At the r²SCAN level, Ga2Al2P3Sb in R3m (remark: without LO-TO splitting) shows a highest zone-center phonon of 448 cm⁻¹. According to r²SCAN, LaCO in C2/m has a static dielectric constant of 14.2. At the LDA level, Ge2N2O in Imm2 (+1.6% biaxial strain in the (001) plane) shows an energy relative to the unstrained cell of 4.482 meV/atom and a mean in-plane stress, positive in tension of 3.362 GPa. According to GAM, CuHg2GaSe4 in I-4 (+1.5% shear strain between [110] and [001]) (remark: without LO-TO splitting) has a highest zone-center phonon of 207 cm⁻¹. According to PBEsol, Rh3Sn in Pm-3m has a phonon-limited resistivity at 300 K of 23.9 μΩ cm. At the PBEsol level, HfGeO4 in Pmmm shows a formation energy of -2.52 eV per atom. At the HSE06+D3(BJ) level, ZrPt3S3Se5 in Pm shows a volume of 20.2 Å³ per atom. According to PBEsol, TiTaN2 in Pmmn has a phonon-limited resistivity at 300 K of 22.5 μΩ cm. According to HSE06, W4NiGaC2 in P-6m2 (on the lattice of V4NiGaC2) has a density of states within about 0.2 eV of the Fermi level of 0.525 states/eV per atom. At the PBEsol level, ordered Ba0.25Sr0.75Si2 in R32 shows a shear modulus (Hill average) of 33.85 GPa, a Young's modulus (Hill average) of 85.88 GPa, a highest zone-centre vibration of the computed cell of 411.9 cm⁻¹, an energy of mixing from BaSi2 and SrSi2 in the P4332 structure of 0.967 meV/atom, a Poisson's ratio (Hill average) of 0.269 and a longitudinal speed of sound in a polycrystal of 5.367 km/s. At the PBEsol level, Na2PbSe2 in P-3m1 shows a bulk modulus of 36 GPa. At the r²SCAN level, Sn3InN in Pm-3m shows a density of 7.239 g/cm³, a mean distance to the nearest neighbour of 2.604 Å, a lattice constant a of 4.809 Å and a mean distance from the Sn site to its 2 nearest neighbours of 2.405 Å.